DFT results

rVV10 predicts that orthorhombic CsAgF₃ (#65) has an electronic DOS in a window of about ±0.4 eV centered on the Fermi energy of 0.270 states/eV per atom.